Calculated properties

crystal & symmetry & case & theory & remark & result \\
\hline
Pt6 Si5 & P2_1/m & - & DFT-LDA & - & density of states within about 0.4 eV of the Fermi level 0.175 states/eV per atom \\
Co7 Ge4 & P-6m2 & +0.5% isotropic strain within the (0001) plane & DFT-LDA & - & density of states within about 0.4 eV of the Fermi level 1.141 states/eV per atom; spin polarisation near the Fermi level -20.68 %; largest spin moment on one atom 0.755 μB; energy relative to the unstrained cell 0.829 meV/atom; mean in-plane stress, positive in tension 2.257 GPa \\
Mo1 Re1 S4 & Pmma & under uniaxial strain of +3% in the [010] direction & r²SCAN & doubtful & density of states within about 0.4 eV of the Fermi level 0.434 states/eV per atom \\
Hf1 O8 Ti1 W2 & Cmm2 & +1.5% isotropic strain within the (001) plane & revPBE & - & density of states within about 0.4 eV of the Fermi level 0.421 states/eV per atom; energy relative to the unstrained cell 4.973 meV/atom; mean in-plane stress, positive in tension 4.914 GPa \\
AuCu3Sn4 & C2 & -1% biaxial strain in the (001) plane & PBE+D3(BJ) & - & density of states within about 0.4 eV of the Fermi level 0.334 states/eV per atom \\
Ge2Sn & P3m1 & -1.5% biaxial strain in the (0001) plane & DFT-LDA & - & density of states within about 0.4 eV of the Fermi level 0.161 states/eV per atom \\
O8 Ru2 Ti1 W1 & P2/m & under uniaxial strain of -1.5% in the [001] direction & GGA-PBEsol & - & density of states within about 0.4 eV of the Fermi level 0.524 states/eV per atom; energy relative to the unstrained cell 0.995 meV/atom; uniaxial stress, positive in tension -1.806 GPa \\
Ba3 S4 Te3 Zr2 & I4mm & at p = 2 GPa & GGA-PBE & - & density of states within about 0.4 eV of the Fermi level 0.160 states/eV per atom \\
molybdenum monocarbide & P6_3/mmc & at the lattice parameters of MoN & SCAN & - & density of states within about 0.4 eV of the Fermi level 0.331 states/eV per atom \\
Hf3SnTe8 & P-3m1 & - & GGA-PBEsol & - & density of states within about 0.4 eV of the Fermi level 0.352 states/eV per atom \\
Al1 Co8 Ta3 & C2/m & - & DFT-LDA & - & density of states within about 0.4 eV of the Fermi level 0.714 states/eV per atom \\
B12 C2 Ga1 & R-3m & - & GGA-PBE & - & density of states within about 0.4 eV of the Fermi level 0.126 states/eV per atom \\